| Crystal | Symmetry | Functional | Result |
|---|---|---|---|
| C22H20F12HgN4P2 | P-1 | r²SCAN+rVV10 shifted to the HSE06 gap | long-wavelength refractive index 1.70; electronic dielectric constant 2.89; optical constant n at 589 nm 1.73; optical anisotropy Δn in the long-wavelength limit 0.178; birefringence at a wavelength of 589 nm 0.201; reciprocal dispersive power 29 |
| MgNb2Ru3 | P4/mmm | r2SCAN meta-GGA | interband part of Im ε(ω) at a photon energy of 0.5 eV 43; interband part of Im ε(ω) at a photon energy of 0.75 eV 33; interband part of Im ε(ω) at a photon energy of 1 eV 31; interband part of Im ε(ω) at a photon energy of 1.25 eV 31; interband part of Im ε(ω) at a photon energy of 1.5 eV 36; interband part of Im ε(ω) at a photon energy of 2 eV 32 |
| Ho5Si3B | P63/mcm | r2SCAN meta-GGA | spectral reflectance R(λ) at 450 nm 44 %; spectral reflectance R(λ) at 550 nm 45 %; spectral reflectance R(λ) at 633 nm 46 %; spectral reflectance R(λ) at 650 nm 46 % |
| K3Pr2ErTe6 | C2/m | r²SCAN+rVV10 | average partial charge on potassium by Bader partitioning 0.79 e; average partial charge on praseodymium by Bader partitioning 1.79 e; average partial charge on erbium by Bader partitioning 1.82 e; average partial charge on tellurium by Bader partitioning -1.30 e |
| Ag2PoAt | P-1 | r²SCAN+rVV10 | plasma frequency 1.03 eV; √⟨v_F²⟩ 4.65 ×10⁵ m/s; resistivity–mean free path product (ρλ) 234 ×10⁻¹⁶ Ω m²; minimum plasma frequency 0.70 eV; largest principal plasma frequency 1.27 eV; ρλ along the most favorable axis 161 ×10⁻¹⁶ Ω m² |
| Pb2CrTaO6 | Fm-3m | r²SCAN+U | electron density-of-states effective mass 0.53 mₑ; effective density of states in the conduction band at room temperature 9.8e+18 cm⁻³; gap to the next-higher conduction band in the same spin channel 0.01 eV; mh* 3.6 mₑ; hole DOS mass mdh 5.7 mₑ; NV (300 K) 3.4e+20 cm⁻³ |
| FeCo2InC | P4/mmm | r2SCAN meta-GGA | density of states at the Fermi energy 0.58 per eV per atom |
| Sc3Ru3SiSb2 | P-62m | r2SCAN meta-GGA | spectral reflectance R(λ) at 450 nm 48 %; spectral reflectance R(λ) at 550 nm 48 %; spectral reflectance R(λ) at 633 nm 49 %; spectral reflectance R(λ) at 650 nm 50 % |